interstitial O in amorphous In2O3, at a site where it rests at charge 0 as a peroxide ion, with O bonded to In at 2.12 Å, In at 2.20 Å, and O bonded to In at 2.17 Å, In at 2.21 Å by HSE06 (remark: a learned potential made the glass; not checked against measurements, and a related check on crystals missed; one site in one model) → transition level (0/2−) above Ev 1.81 eV
monoclinic Al3N4Y (Cm), Ni substitutional on Al (NiAl), an ordered alloy, on the 2a site with 4 N neighbours at a mean 1.96 Å by DD-RSH-CAM (remark: less sure for a partly filled d or f shell; an unsure finite-size correction; the carriers may be the host's own; a charge may not be stable; this method missed its lab check) → transition level (5+/4+) above Ev 0.43 eV, transition level (5+/4+) below Ec 3.83 eV
4H-SiC (P63mc), interstitial O, net spin 1 μB at charge -1 and 0 μB at charge -2, in a metastable form at charge -1 by HISS (remark: one charge is never the lowest (negative U); this method missed its lab check) → double acceptor level (−/2−) above Ev 1.14 eV, double acceptor level (−/2−) below Ec 2.55 eV
C (Fd-3m), Be on C's site, net spin 1 μB at charge -1 and 0 μB at charge -2 by r2SCAN (remark: this method missed its lab check) → double acceptor level (−/2−) above Ev 1.82 eV, double acceptor level (−/2−) below Ec 2.53 eV
zincblende BP, Li interstitial (Li_i) by DD-RSH-CAM + a hydrogenic model with r2SCAN's band mass (remark: a lower state may be missing; this method missed its lab check) → donor level (+/0) above Ev 1.90 eV, donor level (+/0) below Ec 0.06 eV
molybdenum ad-atom on a single freestanding sheet of 2H-phase WS2 by r2SCAN+rVV10 + SOC (remark: the same atoms are lower as another defect; such values missed their lab check) → donor level (+/0) above Ev 0.85 eV, donor level (+/0) below Ec 0.86 eV, Fermi-level position of the +1/0 charge-state transition, with the vacuum level as zero -4.87 eV, acceptor level (0/−) above Ev 1.98 eV, acceptor level (0/−) below Ec -0.27 eV, Fermi-level position of the 0/-1 charge-state transition, with the vacuum level as zero -3.74 eV
Ge-I, F interstitial (F_i), in its lowest form at each charge by HSE06 → transition level (+/−) above Ev 0.15 eV, shift per unit pressure of the (+1/-1) defect level measured from the valence band edge, ET − EV -39 meV/GPa, pressure coefficient of the depth of the (+1/-1) charge transition level below the conduction band edge 90 meV/GPa
C_Se in free-standing monolayer 2H-MoSe2 by rev-vdW-DF2 (remark: such values missed their lab check) → acceptor level (0/−) above Ev 1.15 eV, acceptor level (0/−) below Ec 0.34 eV, Fermi-level position of the 0/-1 charge-state transition, with the vacuum level as zero -4.38 eV, double acceptor level (−/2−) above Ev 2.01 eV, double acceptor level (−/2−) below Ec -0.52 eV, Fermi-level position of the -1/-2 charge-state transition, with the vacuum level as zero -3.52 eV
zincblende AsGa (F-43m), Cu-vacancy pair (CuGa–VAs), in its lowest form at each charge by HSE06 → transition level (+/−) above Ev 0.56 eV, shift per unit pressure of the (+1/-1) defect level measured from the valence band edge, ET − EV -90 meV/GPa, pressure coefficient of the depth of the (+1/-1) charge transition level below the conduction band edge 207 meV/GPa
single H adatom on a freestanding 1T-SnS2 monolayer by rev-vdW-DF2 (remark: such values missed their lab check) → donor level (+/0) above Ev 1.08 eV, donor level (+/0) below Ec 0.40 eV, Fermi-level position of the +1/0 charge-state transition, with the vacuum level as zero -5.86 eV, acceptor level (0/−) above Ev 1.60 eV, acceptor level (0/−) below Ec -0.12 eV, Fermi-level position of the 0/-1 charge-state transition, with the vacuum level as zero -5.34 eV
alpha-quartz O2Si (P3_221), Se substitutional on O (SeO), net spin 1 μB at charge +1 and 0 μB at charge 0 by r2SCAN (remark: this method missed its lab check) → donor level (+/0) above Ev 1.31 eV, donor level (+/0) below Ec 5.30 eV
Si2ON2 (Cmc21), H on N's site by HSE06 (remark: the host's gap may be too narrow) → transition level (2+/0) above Ev 2.00 eV, transition level (2+/0) below Ec 4.60 eV, transition level (0/2−) above Ev 4.94 eV, transition level (0/2−) below Ec 1.65 eV
one N atom replacing one O atom in amorphous In-Ga oxide (In:Ga atomic ratio 2:1), at an O site originally bonded to Ga at 1.86 Å, Ga at 1.94 Å, In at 2.26 Å by HSE06 (remark: a learned potential made the glass; not checked against measurements, and a related check on crystals missed; one site in one model) → transition level (+/−) above Ev 1.88 eV
cubic AlP, Ti interstitial (Ti_i) by DD-RSH-CAM (remark: a lower state may be missing; less sure for a partly filled d or f shell; this method missed its lab check) → double donor level (2+/+) above Ev 1.13 eV, double donor level (2+/+) below Ec 1.35 eV
HfO2 (Pca21), interstitial Au by DD-RSH-CAM (remark: a lower state may be missing; spin-orbit coupling matters here, and is left out; the carriers may be the host's own; less sure for a partly filled d or f shell; this method missed its lab check) → transition level (+/−) above Ev 4.20 eV, transition level (+/−) below Ec 2.90 eV
MgO (Fm-3m), interstitial B by DD-RSH-CAM (remark: a lower state may be missing; the host's gap may be too wide; this method missed its lab check) → transition level (3+/0) above Ev 6.04 eV, transition level (3+/0) below Ec 2.48 eV, acceptor level (0/−) above Ev 6.60 eV, acceptor level (0/−) below Ec 1.93 eV, double acceptor level (−/2−) above Ev 8.07 eV, double acceptor level (−/2−) below Ec 0.46 eV
interstitial sulfur embedded within a suspended 2H-phase MoS2 monolayer subjected to 2% equibiaxial tension by rev-vdW-DF2 (remark: the same atoms are lower as another defect; such values missed their lab check) → double donor level (2+/+) above Ev -0.43 eV, double donor level (2+/+) below Ec 1.74 eV, Fermi-level position of the +2/+1 charge-state transition, with the vacuum level as zero -6.49 eV, donor level (+/0) above Ev 0.11 eV, donor level (+/0) below Ec 1.21 eV, Fermi-level position of the +1/0 charge-state transition, with the vacuum level as zero -5.95 eV
B-O5Ta2, Au interstitial (Au_i) by DD-RSH-CAM (remark: a lower state may be missing; spin-orbit coupling matters here, and is left out; less sure for a partly filled d or f shell; this method missed its lab check) → transition level (3+/+) above Ev 2.33 eV, transition level (3+/+) below Ec 3.32 eV
c-Si, Y substitutional (YSi), in its lowest form at each charge by HSE06 → acceptor level (0/−) above Ev 0.49 eV, shift per unit pressure of the (0/-1) defect level measured from the valence band edge, ET − EV -12 meV/GPa, pressure coefficient of the depth of the (0/-1) charge transition level below the conduction band edge -6 meV/GPa
2H-WSe2 (P63/mmc), K on W's site by HSE06 → double acceptor level (−/2−) above Ev 0.87 eV, double acceptor level (−/2−) below Ec 0.64 eV
zinc-blende ZnSe (F-43m), interstitial Ti by HSE06 (remark: a lower state may be missing; less sure for a partly filled d or f shell; a charge may not be stable; the host's gap may be too narrow; this method missed its lab check) → triple donor level (3+/2+) above Ev 0.13 eV, triple donor level (3+/2+) below Ec 2.29 eV
monoclinic GaInO4Zn (P2/m), Al-vacancy pair (AlZn–VO), with its cations ordered, on the O site with 3 In + 1 Zn neighbours at a mean 2.12 Å, net spin 0 μB at charge +3 and 1 μB at charge +2 by HSE06 (remark: one charge is never the lowest (negative U); the pair isn't bound at some charges) → triple donor level (3+/2+) above Ev 2.49 eV, triple donor level (3+/2+) below Ec 0.53 eV
amorphous TeO2 with one added Cu atom, mean over cells' lowest sites by DD-PBE0 on r2SCAN geometries (remark: not checked against measurements; a learned potential made the glass) → double donor level (2+/+) above Ev 2.05 eV, transition level (+/−) above Ev 2.61 eV
zincblende InP (F-43m), Ba substitutional on In (BaIn) by DD-RSH-CAM (remark: not converged with the cell's size; a charge may not be stable; this method missed its lab check) → donor level (+/0) above Ev 0.58 eV, donor level (+/0) below Ec 0.87 eV